Within GGA-PBEsol, Cu2MgIn2Se5 (Cm) is found to have a lowest optical phonon at the zone centre (negative if imaginary) of 36.59 cm⁻¹. GaPTe2 (R-3m) was studied in PET-OMat-S (machine-learned potential), where its lowest optical phonon at the zone centre (negative if imaginary) equals -90.20 cm⁻¹.